r2SCAN+rVV10 predicts that hexagonal silver cobalt oxide (10-12) covered by MAX-phase Ti<sub>2</sub>GaN (10-10) (remark: this method failed a lab check: work of separation) has a work of separation of 2.96 J/m².
r2SCAN+rVV10 gives triclinic HZO (101) [baddeleyite (-101)] covered by rhombohedral nickel carbide (01-12) (remark: this method failed a lab check: work of separation) a work of separation of 1.76 J/m².
r2SCAN+rVV10 gives orthorhombic titanium monosilicide (110) covered by cubic vanadium dihydride (111) a work of separation of 2.21 J/m², a shortest distance across of 1.80 Å and a contact potential of 0.43 eV.
r2SCAN+rVV10 predicts that orthorhombic antimony selenide (100) covered by tetragonal BaNb<sub>7</sub>O<sub>9</sub> (001) (remark: this method failed a lab check: work of separation) has a work of separation of 0.68 J/m².
r2SCAN+rVV10 gives indium (101)/monazite-type lanthanum phosphate (001) (remark: this method failed a lab check: a work of adhesion's change between two substrates) a work of separation of 0.48 J/m², a work of adhesion (at most twice the metal's surface energy) of 0.48 J/m² and a contact angle of 94 degrees.
r2SCAN+rVV10 gives monoclinic niobium pentoxide (100) covered by orthorhombic calcium orthostannate (010) a work of separation of 1.80 J/m², a shortest distance across of 1.92 Å and an interface dipole of -2.84 eV.
r2SCAN+rVV10 predicts that cubic copper(I) iodide (111)A covered by rhombohedral zinc metagermanate (0001) has a work of separation of 0.62 J/m², a shortest distance across of 2.13 Å and an interface dipole of -0.56 eV.
r2SCAN+rVV10 predicts that Pnma NaMgF3(101) on R-3m KLaO2(10-14) has a work of separation of 1.62 J/m², a shortest distance across of 2.07 Å and an interface dipole of 1.71 eV.
r2SCAN+rVV10 predicts that P6/mmm LaCu2(10-11) on P63mc GaN(10-10) (remark: this method failed a lab check: work of separation) has a work of separation of 2.58 J/m².
r2SCAN+rVV10 predicts that cubic lanthanum oxide (110) covered by tetragonal titanium trialuminide (101) (remark: this method failed a lab check: work of separation) has a work of separation of 1.37 J/m².
r2SCAN+rVV10 gives trigonal tin diselenide (0001) covered by monoclinic ScAl<sub>3</sub>N<sub>4</sub> (010) [wurtzite (11-20)] a work of separation of 0.48 J/m², a shortest distance across of 1.92 Å and an interface dipole of -0.91 eV.
r2SCAN+rVV10 gives Fddd TiGe2(111) on Pmn21 Cu2MgSiS4(010) (remark: this method failed a lab check: work of separation) a work of separation of 0.52 J/m².